DFT results

Q: What does rMS-RPBEl give for V₂N (space group No. 141) (remark: doubtful: it includes the strain energy of another functional's geometry)?
A: The E_form is -0.8 eV/atom.
In the lab, V2N (P-31m) shows a formation enthalpy of -264.5 kJ/mol (298 K).

Q: What does PET-OMat-S (machine-learned potential) give for ZnHg₄SeTe₄ (space group No. 44)?
A: The E_form is -0.2 eV/atom.

Task: estimate the BLYP result for AgCo₃Al₄ (space group No. 123) (remark: doubtful: it includes the strain energy of another functional's geometry).
Answer: E_form -0.4 eV/atom

Task: estimate the PBEsol result for Sn₂Si₆C₇Ge (space group No. 160).
Answer: E_form 0.3 eV/atom

Q: What does mBEEF give for Sn₇C (space group No. 6) (remark: doubtful: it includes the strain energy of another functional's geometry)?
A: The E_form is 0.4 eV/atom.

Q: What does LDA give for Zr2InN (space group P63/mmc) (remark: doubtful: it includes the strain energy of another functional's geometry)?
A: The E_form is -1.3 eV/atom.

Task: estimate the rVV10 result for InSbS₂ (space group No. 160).
Answer: E_form -0.4 eV/atom

Q: What does HSE06 give for PdNi7Ge4 (space group P-3m1)?
A: The E_form is -0.3 eV/atom.